Simulation summary

compound & space group & case & method & computed band gap [eV] \\
\hline
Sr2LuInTe4 & Imma & C2/m-ordered, unlike-pair fraction 46% & PBE0 & 1.26 \\